Calculated properties

[PBEsol] CsAuHgS2 (space group Cmme) (remark: without LO-TO splitting): highest phonon wavenumber at q = 0 (without LO–TO splitting) = 334 cm-1